DFT results

crystal & symmetry & case & method & result \\
\hline
sodium praseodymium osmium oxide NaPr$_2$OsO$_6$ & #14 & (001) facet, terminated by half a layer of Pr over O & r2SCAN meta-GGA & outer atoms move out from slab middle (Pr) -0.38 Å \\
barium copper phosphide Ba$_2$Cu$_3$P$_4$ & #72 & (110) facet, terminated by P over Ba & r2SCAN meta-GGA & outer atoms move out from slab middle (P) -0.20 Å \\
barium copper thorium sulfide Ba$_2$Cu$_2$ThS$_5$ & #12 & (100) facet, terminated by Ba over S & r2SCAN meta-GGA & outer atoms move out from slab middle (Ba) -0.46 Å \\
Cs2GaH3P4O14 & P21/c & (001) surface, ending in O over H & r2SCAN meta-GGA & outer atoms move out from slab middle (O) -0.86 Å \\
Hf-Zr-Au compound HfZrAu$_4$ & #123 & (100) facet, terminated by half a layer of ZrAu$_2$ over HfAu$_2$ & r2SCAN meta-GGA & outer atoms move out from slab middle (Zr) -0.44 Å; outer atoms move out from slab middle (Au) -0.28 Å \\
EuAuSb & P63/mmc & (10-12) surface, ending in AuSb over 2 Eu & r2SCAN+rVV10 & outer atoms move out from slab middle (Au) -0.50 Å; outer atoms move out from slab middle (Sb) 0.09 Å \\
C$_7$H$_{14}$Ag$_2$N$_4$S$_2$ & #2 & (001) facet, terminated by N over AgC & r2SCAN+rVV10 & outer atoms move out from slab middle (N) -0.79 Å \\
thallium titanium selenide TlTi$_5$Se$_8$ & #12 & (010) facet, terminated by TlTi$_5$Se$_8$ over TlTi$_5$Se$_8$ & r2SCAN meta-GGA & outer atoms move out from slab middle (Tl) -0.08 Å \\
Na-Au-Tl compound Na$_4$AuTl & #69 & (010) facet, terminated by half a layer of Na$_2$Tl$_2$ over 3 Na & r2SCAN meta-GGA & outer atoms move out from slab middle (Na) 0.01 Å; outer atoms move out from slab middle (Tl) -0.77 Å \\
Pd-Ga compound Pd$_5$Ga$_3$ & #55 & (201) facet, terminated by PdGa over Pd & r2SCAN meta-GGA & outer atoms move out from slab middle (Pd) -0.10 Å; outer atoms move out from slab middle (Ga) -0.01 Å \\
Sr2Ga2S5 & Pbca & (100) surface, ending in half a plane of Sr2S2 over S & r2SCAN meta-GGA & outer atoms move out from slab middle (Sr) -0.29 Å; outer atoms move out from slab middle (S) -0.14 Å \\
CaNb2O6 & C2/m & (001) surface, ending in O over Nb, O and O & r2SCAN meta-GGA & outer atoms move out from slab middle (O) 0.21 Å \\
MnFe2B4 & Immm & (011) surface, ending in half a plane of Mn over B & r2SCAN meta-GGA & outer atoms move out from slab middle (Mn) -0.16 Å \\
CuNiF6 & R-3 & (01-12) surface, ending in half a plane of F over 2 F and CuNi & r2SCAN+U & outer atoms move out from slab middle (F) -0.01 Å \\
D022 titanium trialuminide & - & (112) facet, terminated by TiAl$_3$ over TiAl$_3$ & r2SCAN meta-GGA & outer atoms move out from slab middle (Ti) -0.08 Å \\
U$_2$N$_2$Se & #164 & (0001) facet, terminated by half a layer of Se over U & r2SCAN meta-GGA & outer atoms move out from slab middle (Se) -0.20 Å \\